Calculated properties

r2SCAN meta-GGA run on Ag2PbBiF8 (P-1) finished: occupation n_6s per Bi atom = 1.9, Bi 6s-band center vs. EF (occupied states) = -8.43 eV, occupation n_6p per Bi atom = 0.9, Bi 6p-band center vs. EF (occupied states) = -5.20 eV, occupation n_2p per F atom = 5.6, F 2p-band center vs. EF (occupied states) = -3.81 eV
r²SCAN+rVV10 run on BaSrPdZn (R3m) finished: occupation n_5p per Ba atom = 6.0, Ba 5p-band center vs. EF (occupied states) = -14.36 eV, occupation n_4d per Pd atom = 9.7, Pd 4d-band center vs. EF (occupied states) = -3.11 eV, occupation n_3d per Zn atom = 10, Zn 3d-band center vs. EF (occupied states) = -7.52 eV
r2SCAN meta-GGA run on Ca3PdGa3 (C2/m) finished: occupation n_4d per Pd atom = 9.4, Pd 4d-band center vs. EF (occupied states) = -3.27 eV, occupation n_4s per Ga atom = 1.4, Ga 4s-band center vs. EF (occupied states) = -6.10 eV, occupation n_4p per Ga atom = 2.8, Ga 4p-band center vs. EF (occupied states) = -1.83 eV
r2SCAN meta-GGA run on SnP4O12 (C2/c) finished: occupation n_2p per O atom = 5.0, centre of gravity of the occupied O 2p states with respect to the top of the valence band = -3.57 eV
r2SCAN meta-GGA run on SrRhAsF (P4/nmm) finished: occupation n_4d per Rh atom = 8.2, Rh 4d-band center vs. EF (occupied states) = -3.32 eV, occupation n_4s per As atom = 1.7, As 4s-band center vs. EF (occupied states) = -12.14 eV, occupation n_4p per As atom = 3.8, As 4p-band center vs. EF (occupied states) = -4.22 eV
r²SCAN+U run on CaNiRhO4 (C2/c) finished: occupation n_3d per Ni atom = 8.2, Ni 3d-band center vs. EF (occupied states) = -3.45 eV, occupation n_4d per Rh atom = 7.0, Rh 4d-band center vs. EF (occupied states) = -3.24 eV, occupation n_2p per O atom = 5.0, O 2p-band center vs. EF (occupied states) = -3.63 eV
r²SCAN+U run on SrAg2CuF6 (P21/c) finished: occupation n_4d per Ag atom = 9.9, centre of gravity of the occupied Ag 4d states with respect to the top of the valence band = -0.93 eV, occupation n_3d per Cu atom = 9.1, centre of gravity of the occupied Cu 3d states with respect to the top of the valence band = -3.61 eV, occupation n_2p per F atom = 5.7, centre of gravity of the occupied F 2p states with respect to the top of the valence band = -3.72 eV
r²SCAN+rVV10 run on CsThBS4 (P21/m) finished: occupation n_3p per S atom = 4.5, centre of gravity of the occupied S 3p states with respect to the top of the valence band = -2.07 eV
r2SCAN meta-GGA run on La4PdAl12 (Im-3m) finished: occupation n_5d per La atom = 2.7, La 5d-band center vs. EF (occupied states) = -2.30 eV, occupation n_4f per La atom = 0.1, La 4f-band center vs. EF (occupied states) = -1.40 eV, occupation n_4d per Pd atom = 9.3, Pd 4d-band center vs. EF (occupied states) = -3.73 eV
r2SCAN meta-GGA run on Lu3TlN (Pm-3m) finished: occupation n_6p per Tl atom = 2.5, Tl 6p-band center vs. EF (occupied states) = -2.44 eV, occupation n_2p per N atom = 4.1, N 2p-band center vs. EF (occupied states) = -4.77 eV
r²SCAN+rVV10 run on C10H14CdN4O4 (P-1) finished: occupation n_2p per N atom = 3.4, centre of gravity of the occupied N 2p states with respect to the top of the valence band = -4.69 eV, occupation n_1s per H atom = 0.6, centre of gravity of the occupied H 1s states with respect to the top of the valence band = -5.54 eV
r2SCAN meta-GGA run on LaPd2PtP (P4/nmm) finished: occupation n_5d per La atom = 1.9, La 5d-band center vs. EF (occupied states) = -3.48 eV, occupation n_4f per La atom = 0.2, La 4f-band center vs. EF (occupied states) = -2.56 eV, occupation n_4d per Pd atom = 9.2, Pd 4d-band center vs. EF (occupied states) = -3.28 eV
r²SCAN+U run on Sr2CoF6 (P21/c) finished: occupation n_3d per Co atom = 7.2, centre of gravity of the occupied Co 3d states with respect to the top of the valence band = -2.20 eV, occupation n_2p per F atom = 5.8, centre of gravity of the occupied F 2p states with respect to the top of the valence band = -3.52 eV
r2SCAN meta-GGA run on Ca3Ag3Ga (C2/m) finished: occupation n_4d per Ag atom = 9.9, Ag 4d-band center vs. EF (occupied states) = -5.13 eV, occupation n_4s per Ga atom = 1.6, Ga 4s-band center vs. EF (occupied states) = -6.11 eV, occupation n_4p per Ga atom = 3.0, Ga 4p-band center vs. EF (occupied states) = -2.06 eV
r2SCAN meta-GGA run on YbY2S4 (I-42d) finished: occupation n_5d per Yb atom = 1.7, occupation n_4f per Yb atom = 13.8, centre of gravity of the occupied Yb 4f states with respect to the top of the valence band = -0.09 eV, occupation n_4d per Y atom = 1.8, occupation n_3p per S atom = 4.7, centre of gravity of the occupied S 3p states with respect to the top of the valence band = -4.32 eV
r2SCAN meta-GGA run on Sc5Al3 (I4/mmm) finished: occupation n_3d per Sc atom = 1.9, Sc 3d-band center vs. EF (occupied states) = -1.29 eV, occupation n_3p per Al atom = 2.6, Al 3p-band center vs. EF (occupied states) = -2.14 eV
r2SCAN meta-GGA run on Al7BN8 (Cm) finished: occupation n_3p per Al atom = 0.8, centre of gravity of the occupied Al 3p states with respect to the top of the valence band = -3.15 eV, occupation n_2p per B atom = 1.3, centre of gravity of the occupied B 2p states with respect to the top of the valence band = -3.78 eV, occupation n_2p per N atom = 4.5, centre of gravity of the occupied N 2p states with respect to the top of the valence band = -2.51 eV
r²SCAN+rVV10 run on CsAsH2 (Pmmn) finished: occupation n_5p per Cs atom = 6.0, centre of gravity of the occupied Cs 5p states with respect to the top of the valence band = -8.80 eV, occupation n_4s per As atom = 1.6, centre of gravity of the occupied As 4s states with respect to the top of the valence band = -10.12 eV, occupation n_4p per As atom = 4.0, centre of gravity of the occupied As 4p states with respect to the top of the valence band = -2.23 eV
r2SCAN meta-GGA run on RbMgCl3·6H2O (C2/c) finished: occupation n_3p per Cl atom = 5.7, centre of gravity of the occupied Cl 3p states with respect to the top of the valence band = -0.25 eV
r²SCAN+U run on Mn3Cr4CmO12 (Im-3) finished: Cm 5f orbital occupancy per atom = 7.1, ε_5f − E_VBM (Cm, occupied states) = -1.76 eV, occupation n_2p per O atom = 5.0, centre of gravity of the occupied O 2p states with respect to the top of the valence band = -3.94 eV
r2SCAN meta-GGA run on Sc4As3 (I-43d) finished: occupation n_3d per Sc atom = 1.9, Sc 3d-band center vs. EF (occupied states) = -2.46 eV, occupation n_4s per As atom = 1.6, As 4s-band center vs. EF (occupied states) = -11.63 eV, occupation n_4p per As atom = 4.1, As 4p-band center vs. EF (occupied states) = -3.63 eV
r2SCAN meta-GGA run on Sc4AsSe2 (Cmcm) finished: occupation n_4p per Se atom = 4.7, Se 4p-band center vs. EF (occupied states) = -5.23 eV
r²SCAN+rVV10 run on CaLa2N (P-3m1) finished: occupation n_5d per La atom = 1.9, La 5d-band center vs. EF (occupied states) = -1.81 eV, occupation n_4f per La atom = 0.2, La 4f-band center vs. EF (occupied states) = -2.02 eV, occupation n_2p per N atom = 3.9, N 2p-band center vs. EF (occupied states) = -3.30 eV
r²SCAN+rVV10 run on La7C2Bi3 (Cmmm) finished: occupation n_5d per La atom = 2.1, occupation n_4f per La atom = 0.2, La 4f-band center vs. EF (occupied states) = -1.66 eV, occupation n_2p per C atom = 3.0, C 2p-band center vs. EF (occupied states) = -2.13 eV, occupation n_6s per Bi atom = 1.6
r2SCAN meta-GGA run on Sm2SiO4Te (Pbcm) finished: occupation n_5d per Sm atom = 1.4, centre of gravity of the occupied Sm 5d states with respect to the top of the valence band = -4.57 eV, occupation n_3p per Si atom = 0.9, centre of gravity of the occupied Si 3p states with respect to the top of the valence band = -6.74 eV, occupation n_2p per O atom = 5.0, centre of gravity of the occupied O 2p states with respect to the top of the valence band = -5.15 eV
r2SCAN meta-GGA run on ErCo3Si2 (Imma) finished: occupation n_5d per Er atom = 2.3, Er 5d-band center vs. EF (occupied states) = -2.74 eV, occupation n_3d per Co atom = 8.0, Co 3d-band center vs. EF (occupied states) = -1.80 eV, occupation n_3p per Si atom = 2.9, Si 3p-band center vs. EF (occupied states) = -4.22 eV
r2SCAN meta-GGA run on B2 CaCd (Pm-3m) finished: occupation n_4d per Cd atom = 10, Cd 4d-band center vs. EF (occupied states) = -8.92 eV
r²SCAN+U run on PbFe2(P2O7)2 (P-1) finished: occupation n_3p per P atom = 1.1, centre of gravity of the occupied P 3p states with respect to the top of the valence band = -5.40 eV, occupation n_2p per O atom = 5.1, centre of gravity of the occupied O 2p states with respect to the top of the valence band = -2.99 eV
r²SCAN+rVV10 run on Ac4RhPtBr2 (P2/m) finished: occupation n_5d per Pt atom = 8.7, Pt 5d-band center vs. EF (occupied states) = -4.01 eV, occupation n_4p per Br atom = 5.3, Br 4p-band center vs. EF (occupied states) = -5.85 eV
r2SCAN meta-GGA run on Hf4MoIn3 (P4/mmm) finished: occupation n_5p per In atom = 2.3, In 5p-band center vs. EF (occupied states) = -3.15 eV
r²SCAN+U run on Sr2CuPtO6 (I4/m) finished: occupation n_3d per Cu atom = 9.2, Cu 3d-band center vs. EF (occupied states) = -3.75 eV, occupation n_5d per Pt atom = 7.1, Pt 5d-band center vs. EF (occupied states) = -5.23 eV, occupation n_2p per O atom = 5.0, O 2p-band center vs. EF (occupied states) = -2.71 eV
r2SCAN meta-GGA run on Ba6Rh2Ag (P-31m) finished: occupation n_5p per Ba atom = 6.0, Ba 5p-band center vs. EF (occupied states) = -14.06 eV, occupation n_4d per Rh atom = 9.1, Rh 4d-band center vs. EF (occupied states) = -1.69 eV, occupation n_4d per Ag atom = 9.9, Ag 4d-band center vs. EF (occupied states) = -4.88 eV